Ti₅Ru₆Sb (Immm, #71) was studied in HSE (remark: doubtful: the average over energy may be far from the value at the Fermi level itself, and can even change the other way), where its density of states within about 0.4 eV of the Fermi level equals 0.434 states/eV per atom.
Within MVS, 1T-NbS₂ (P3̄m1, #164) is found to have a density of states within about 0.4 eV of the Fermi level of 0.523 states/eV per atom.
Within r²SCAN, LaNi₄Ge₂ (I4/mcm, #140) is found to have a density of states within about 0.4 eV of the Fermi level of 0.674 states/eV per atom.
A neutral C vacancy (site 1 of 4) in SnSi6C4Ge3 (Cm) (42-atom cell) was studied in GGA-PBEsol (remark: doubtful: a label or description may not fit the structure that was computed), where its density of states within about 0.4 eV of the Fermi level equals 0.199 states/eV per atom.
Within rSCAN, a neutral La monovacancy (8-fold site) in La₂Pt₃PdSn₂ (P3m1, #156) (32 atoms/cell) is found to have a density of states within about 0.4 eV of the Fermi level of 0.520 states/eV per atom.
Within r²SCAN, a substitutional Zr impurity at the Pu site in PuH₃ (P3̄m1, #164) (sublattice concentration 1/12) is found to have a density of states within about 0.4 eV of the Fermi level of 0.315 states/eV per atom, a spin polarisation near the Fermi level of -9.16 %, a net spin moment of the cell of 4.717 μB and a largest spin moment on one atom of 4.940 μB.
Within HSE, a substitutional Mn impurity at the Cu site in Mg₄AuCu (I422, #97) (sublattice concentration 1/4) is found to have a density of states within about 0.4 eV of the Fermi level of 0.332 states/eV per atom, a spin polarisation near the Fermi level of -6.26 % and a largest spin moment on one atom of 4.339 μB.
Within r²SCAN, a neutral Au monovacancy (site 1 of 2) in Ba₈RhAu₄ (R3̄m, #166) (26 atoms/cell) is found to have a density of states within about 0.4 eV of the Fermi level of 0.759 states/eV per atom.
Within r²SCAN, a substitutional Mn impurity at the Ti site in TiNb₂Ru₃ (P4/mmm, #123) (sublattice concentration 1/4) is found to have a density of states within about 0.4 eV of the Fermi level of 0.841 states/eV per atom, a spin polarisation near the Fermi level of 15.82 %, a net spin moment of the cell of 6.2 μB and a largest spin moment on one atom of 4.062 μB.
A substitutional Mg impurity at the Zn site in LaZnIn (P6₃mc, #186) (sublattice concentration 1/8) was studied in HSEsol, where its density of states within about 0.4 eV of the Fermi level equals 0.198 states/eV per atom.
RuCuCo₂Al₄ (I4/mmm, #139) was studied in LDA, where its density of states within about 0.4 eV of the Fermi level equals 0.421 states/eV per atom.
A substitutional P impurity at the C site in Ta₂CN (P6̄m2, #187) (sublattice concentration 1/8) was studied in HSEsol, where its density of states within about 0.4 eV of the Fermi level equals 0.386 states/eV per atom.
A substitutional Sc impurity at the Ca site in CaPtSiGe₂ (I4mm, #107) (sublattice concentration 1/5) was studied in LDA, where its density of states within about 0.4 eV of the Fermi level equals 0.322 states/eV per atom.
La2PdAl2 (C2/m) was studied in MS-B86bl, where its density of states within about 0.4 eV of the Fermi level equals 0.754 states/eV per atom.
Within HSE, a neutral Sc monovacancy (next to 1 P and 4 S) in Sc₈P₃S₄ (C2/m, #12) (30 atoms/cell) is found to have a density of states within about 0.4 eV of the Fermi level of 0.307 states/eV per atom.
Within OFR2, a substitutional Ga impurity at the Ge site (next to 3 Hf and 6 Rh) in HfRhGe (P31m, #157) (sublattice concentration 1/9) is found to have a density of states within about 0.4 eV of the Fermi level of 0.571 states/eV per atom.